Simulation summary

V_C near the interface of 4H-SiC with SiO$_2$ on both polar c-plane faces (within the 4H-SiC layer, 1.3 Å from its Si-polar (0001) face adjoining SiO$_2$ at interface 1, site bonded to 4 Si) was studied in HSE06 (remark: one site in one model; the defect moves or rebonds away from this site; includes a wider rearrangement of the stack; this method missed its lab check; includes rebonding), where its Franck–Condon level for +1 → 0 above the valence band top of 4H-SiC equals 2.83 eV, its structural relaxation energy after vertical charging, q = +1 to q = 0 equals 1.28 eV, its Franck–Condon level for 0 → +1 above the valence band top of 4H-SiC equals 0.04 eV, its structural relaxation energy after vertical charging, q = 0 to q = +1 equals 1.51 eV and its ΔQ = (Σ m$_i$ ΔR_i²)^½ between charge states +1 and 0 equals 7.0 amu^½ Å.